Computed values

Nb5Ru [P4/mmm]; r2SCAN meta-GGA; electronic DOS in a window of about ±0.2 eV centered on the Fermi energy 0.732 states/eV per atom
Cd3Ga3Ge2Pt [P-62m], under an applied pressure of 3 GPa; LAK (remark: doubtful); electronic DOS in a window of about ±0.2 eV centered on the Fermi energy 0.349 states/eV per atom
MnRu2 [P-3m1], same cell size and shape as Fe2Mn; r2SCAN meta-GGA; electronic DOS in a window of about ±0.2 eV centered on the Fermi energy 0.901 states/eV per atom; Fermi-surface average of vF 4.322 10⁵ m/s; spin polarization around the Fermi energy -3.28 %; largest local spin magnetic moment μ_spin 2.669 μB
AuMn2RuSb2 [P-4m2]; DFT-LDA; electronic DOS in a window of about ±0.2 eV centered on the Fermi energy 0.467 states/eV per atom; spin polarization around the Fermi energy 76.10 %; largest local spin magnetic moment μ_spin 3.407 μB
InNiPdSn [P4mm], uniaxially strained by -1.2% along [001]; DFT (PBEsol); electronic DOS in a window of about ±0.2 eV centered on the Fermi energy 0.370 states/eV per atom; Fermi-surface average of vF 6.706 10⁵ m/s; strain energy Es 1.323 meV per atom; stress along the uniaxial loading direction (positive for tension) -1.899 GPa
Al3HfPd4 [R-3m]; HSE06 hybrid DFT; electronic DOS in a window of about ±0.2 eV centered on the Fermi energy 0.366 states/eV per atom
CNNbW [P3m1], under an applied pressure of 3 GPa; DFT (PBEsol); electronic DOS in a window of about ±0.2 eV centered on the Fermi energy 0.451 states/eV per atom
Hf2Mo3Nb [R-3m], +2% biaxial (0001) strain at constant perpendicular cell length; DFT (PBEsol); electronic DOS in a window of about ±0.2 eV centered on the Fermi energy 0.615 states/eV per atom; strain energy Es 18.42 meV per atom; mean biaxial stress (tension positive) 8.317 GPa